First-principles data

ZnAlON (space group Pmc21) | DFT-r2SCAN | crystal density 4.60 g/cc | decomposition energy (negative if stable) -14 meV/atom
In₂SbTe (space group P4/mmm, tetragonal) | DFT-r2SCAN | crystal density 6.85 g/cc | decomposition energy (negative if stable) 115 meV/atom | E_coh 2.65 eV/atom | DOS at the Fermi level 0.32 per eV per atom
MgBe13 (space group Fm-3c) | DFT-r2SCAN | crystal density 1.83 g/cc | decomposition energy (negative if stable) 1 meV/atom | E_coh 3.65 eV/atom | DOS at the Fermi level 0.10 per eV per atom [measured: density 1.788 g/cm³ (X-ray density)]
Ir₃Ge₇ (space group Im3̄m, cubic) | DFT-r2SCAN | crystal density 10.93 g/cc | decomposition energy (negative if stable) 10 meV/atom | E_coh 5.08 eV/atom | DOS at the Fermi level 0.07 per eV per atom
Zr₃SiO₈ (space group I4̄2m, tetragonal) | DFT (LDA) | crystal density 5.74 g/cc | decomposition energy (negative if stable) 33 meV/atom
Sr2SF2 (space group P-3m1) | DFT-r2SCAN | crystal density 3.94 g/cc | decomposition energy (negative if stable) 27 meV/atom | E_coh 5.16 eV/atom
HfZr₂C₂ (space group C2/c, monoclinic) | DFT-r2SCAN | crystal density 8.26 g/cc | decomposition energy (negative if stable) 54 meV/atom | E_coh 7.44 eV/atom | DOS at the Fermi level 0.45 per eV per atom
Nb₈Fe (space group Fmmm, orthorhombic) | r2SCAN+rVV10 | crystal density 8.62 g/cc | decomposition energy (negative if stable) 56 meV/atom | E_coh 6.52 eV/atom | DOS at the Fermi level 1.10 per eV per atom
ErCo₂Si₂ (space group I4/mmm, tetragonal) | DFT-r2SCAN | crystal density 8.01 g/cc | decomposition energy (negative if stable) -94 meV/atom | DOS at the Fermi level 0.41 per eV per atom
SnO₂ (space group I4̄2d, tetragonal) | DFT-r2SCAN | crystal density 3.72 g/cc | decomposition energy (negative if stable) 465 meV/atom | E_coh 4.38 eV/atom [measured: SnO2 (cassiterite, P42/mnm): density 6.992 g/cm³ (299 K, X-ray diffraction); SnO2 (tetragonal, P42/mnm): cohesive energy 4.7372 eV per atom (0 K)]
Zr6RuO (space group P-1), no spin | DFT-r2SCAN | crystal density 7.19 g/cc | E_coh 6.30 eV/atom | DOS at the Fermi level 0.473 per eV per atom
Sm₃Co₆Sn₅ (space group Immm, orthorhombic) | DFT-r2SCAN | crystal density 8.68 g/cc | decomposition energy (negative if stable) 83 meV/atom | DOS at the Fermi level 0.65 per eV per atom
ordered SnSe₀.₂₅S₀.₇₅ (space group P1̄, triclinic) | r2SCAN+rVV10 | crystal density 5.34 g/cc | decomposition energy (negative if stable) 4 meV/atom | E_coh 3.73 eV/atom
LaTi₄N₆ (space group Cmcm, orthorhombic) | DFT-r2SCAN | crystal density 5.70 g/cc | decomposition energy (negative if stable) 7 meV/atom | E_coh 6.42 eV/atom | DOS at the Fermi level 0.22 per eV per atom
Ag₃TaSe₄ (space group P4̄3m, cubic) | r2SCAN+rVV10 | crystal density 5.85 g/cc | decomposition energy (negative if stable) 11 meV/atom | E_coh 4.01 eV/atom
Cu₂HgSiTe₃Se (space group Cm, monoclinic) | r2SCAN+rVV10 | crystal density 6.49 g/cc | decomposition energy (negative if stable) 23 meV/atom | E_coh 3.18 eV/atom
ordered GaSe₀.₇₅S₀.₂₅ (space group P6₃mc, hexagonal) | r2SCAN+D4 | crystal density 4.76 g/cc | decomposition energy (negative if stable) 8 meV/atom
Ti₂NbO₆ (space group P4₂/mnm, tetragonal) | DFT-r2SCAN | crystal density 4.81 g/cc | decomposition energy (negative if stable) 11 meV/atom | E_coh 6.79 eV/atom | DOS at the Fermi level 0.33 per eV per atom
CuBC4N4 (space group P-43m) | r2SCAN+rVV10 | crystal density 1.91 g/cc | decomposition energy (negative if stable) 516 meV/atom | E_coh 5.82 eV/atom [measured: density 1.849 g/cm³ (from X-ray cell)]
Cu₂GeS₃ (space group Imm2, orthorhombic) | DFT-r2SCAN | crystal density 4.47 g/cc | decomposition energy (negative if stable) 11 meV/atom | E_coh 3.83 eV/atom [measured: Cu2GeS3 (high-temperature, F-43m): density 4.45 g/cm³]
K₄Ta₃NbO₁₂ (space group R3̄m, rhombohedral) | DFT-r2SCAN | crystal density 6.42 g/cc | decomposition energy (negative if stable) 3 meV/atom | E_coh 6.28 eV/atom
FeCo₄Al (space group C2/m, monoclinic) | r2SCAN+rVV10 | crystal density 7.81 g/cc | decomposition energy (negative if stable) 59 meV/atom | E_coh 4.96 eV/atom | DOS at the Fermi level 0.73 per eV per atom
Ag₂BiCuSe₄ (space group I4̄, tetragonal) | r2SCAN+rVV10 | crystal density 6.39 g/cc | decomposition energy (negative if stable) 113 meV/atom | E_coh 3.09 eV/atom | DOS at the Fermi level 0.49 per eV per atom
Ba₅NbN₅ (space group Pbcm, orthorhombic) | DFT-r2SCAN | crystal density 5.77 g/cc | decomposition energy (negative if stable) 2 meV/atom | E_coh 4.67 eV/atom